compound & symmetry & case & theory & remark & result \\
\hline
Ge(100)-(2×1):H,OH (one of each per dimer, OH at the same end of every dimer in a row) & - & band of the bend of OH bonded to Ge and Hf (the higher in wavenumber of 2 such; one mode per cell) at the reacting site after the step O-H* + HfCl4 → O-HfCl3* + HCl, simulation cell of 1.3 nm² & r²SCAN+rVV10 & the product may have lower forms & harmonic vibrational wavenumber ν̃ 1054 cm-1; harmonic wavenumber after deuteration (H → D) 761 cm-1 \\
one Pb atom on free-standing monolayer 1H-WS2 with a vacancy of one W and three of its S neighbours (cut from the upper face) & - & where it lands from below & r²SCAN+rVV10 & this method missed its lab check & z coordinate relative to the sheet's mid-plane -2.81 angstrom \\
a-InGaZnO$_4$ (low density, 5.53 g/cc) & - & O atom (bonded to 1 In, 1 Ga and 2 Zn; 2.97 Å from the defect) at an O vacancy (charge 0; the missing O was bonded to 3 In and 1 Zn; nearest metals In at 1.7 Å, Zn at 2.0 Å, In at 2.5 Å, In at 2.9 Å and In at 2.9 Å) & LAK on r²SCAN geometries & such values missed their lab check; a learned potential made the glass & nuclear quadrupole coupling constant C_Q of ¹⁷O -3.16 MHz \\
N$_2$* → 2 N* on NH-precovered Ru(0001) (9.8 NH/nm²) & - & A = 1.02 nm² & harmonic transition-state theory on rev-vdW-DF2 & this method missed its lab check on clean surfaces' barriers; the barrier may be too high, as the path starts above the reactants' lowest state; the layer rearranges into a higher form than its reference, and a lower one may exist & log10(k$_{rev}$/s⁻¹) at 300 °C, per site at unit coverages -4.6; decadic logarithm of the reactive sticking coefficient at 300 °C in the absence of blocking by the layer -21.2 \\
monoclinic HfO$_2$ & - & interstitial tantalum atom (Ta$_\text{i}$), charge +2, spin 1/2, about C1 symmetry, nucleus: Ta with 7 O at 2.07 to 2.39 Å and 2 Hf at 2.54 to 2.76 Å, part of the defect and with the most spin & HSE06 & transition-metal guests' couplings missed their lab check; much of the isotropic part may be the PAW potential's error; the PAW potential made test molecules' isotropic parts too large; the orbital term is left out, and may be large; the isotropic part lacks core polarization; in a test radical the isotropic part was over 25% off the all-electron value & smallest-magnitude principal value of the ¹⁸¹Ta hyperfine coupling tensor 135 MHz; ¹⁸¹Ta hyperfine matrix eigenvalue with the middle absolute value 142 MHz; ¹⁸¹Ta A-tensor principal component with the largest absolute value 333 MHz \\
AlN & - & pair made of substitutional germanium on the aluminum site and a vacant aluminum site (Ge$_\text{Al}$–Vac$_\text{Al}$), charge state -2 & r2SCAN & - & Bader charge of one N atom 3.7 Å from the defect center -2.36 e; Bader charge of one Al atom 3.8 Å from the defect center 2.41 e; Al Bader charge averaged over 2 atoms located 4.1 Å from the center of the defect 2.41 e; Al Bader charge averaged over 2 atoms located 4.4 Å from the center of the defect 2.42 e \\
the aqueous equilibrium [Cu(H2O)6]²⁺ + C2H4O7P2⁴⁻ ⇌ [Cu(C2H5O7P2)(OH)(H2O)2]²⁻ + 3 H2O & - & ligand, in any protonation state: 1-hydroxyethane-1,1-diphosphonate & ωB97M-V/SMD//B3LYP-D4 with no outer waters & this method missed its lab check; the method's mean absolute error on like measurements is 8.1 log units & log10 of the complex formation constant at 25 °C 33.9; standard reaction free energy ΔG° at 25 °C -193.6 kJ/mol \\
gaseous GaMe2(NHMe)⁻ & - & doublet, anion of: dimethyl(methylamido)gallium & ωB97X-D3(BJ) & the ion is at best metastable & vibrational zero-point energy 3.356 eV \\
HF attack in water that cleaves the Si–N bond at the SiH-NH corner of a Si$_4$(NH)$_6$ cage (a model of silicon nitride with the other corners H-capped) & - & extra explicit waters: 3, etchant: 1 M, mechanism: associative & PBE0-D3(BJ)/SMD//B3LYP-D4 & this method missed its lab check & ΔG(separated reactants → reactant complex) at 25 °C 5.4 kJ/mol; Gibbs energy of activation Δ‡G for TS1 measured from the isolated reactants (formation of the Si-F bond, 25 °C) 21.7 kJ/mol; Gibbs energy of the addition intermediate at 25 °C measured from the isolated reactants -51.0 kJ/mol; free energy of the product complex with respect to the isolated reactants at 25 °C -112.9 kJ/mol \\
Ir(111) surface with a 1/4 ML (2×2) oxygen overlayer in fcc hollow sites & - & surface Ir atom (bonded to 9 Ir, and to Al of the adsorbate; 1.3 Å below the adsorbate-free surface's top heavy atom) beside reacted AlMe2Cl (split into CH3AlCl (on Ir and O) and CH3 (on O)), adsorbed at an areal density of 0.98/nm² & RPBE ΔSCF on r²SCAN+rVV10 geometries & its lab check passed, but had no case like this; other products may be lower & BE(Ir 4f7/2) relative to the Fermi edge with single-line experimental calibration 60.43 eV; Ir 4f7/2 BE shift from the substrate signal -0.38 eV \\
diamond cubic Si & Fd-3m & Au on Si's site next to interstitial H, charge -1, spin 1/2, about C1 symmetry, nucleus: Si with 3 Si at 2.31 to 2.36 Å, 1 Au at 2.43 Å and 1 H at 2.55 Å, 3.91 Å from the atom with the most spin & HSE06 & the isotropic part lacks core polarization & ²⁹Si Fermi contact term -75.6 MHz; A$_{dip}$(²⁹Si) (A∥ = A$_{iso}$ + 2A_dip) -20.1 MHz \\
the reaction AlCpI2* → AlCpI* + I* on Al/Rh-terminated RhAl(110) & - & - & harmonic transition-state theory on optB88-vdW//rev-vdW-DF2 & the same calculation in rev-vdW-DF2 missed its lab check on barriers; the barrier may be far too high, as the path may not begin at the reactant's lowest pose; no saddle, as the path falls straight to the products; further bonds break past the saddle & 200 °C forward rate constant, log10(k/s⁻¹) 10.8; 300 °C forward rate constant, log10(k/s⁻¹) 11.5; 400 °C forward rate constant, log10(k/s⁻¹) 11.9; log10(k$_{rev}$/s⁻¹) at 300 °C, per site at unit coverages 7.0; log10 γ at 300 °C, γ = reaction probability per gas-surface collision 0.0 \\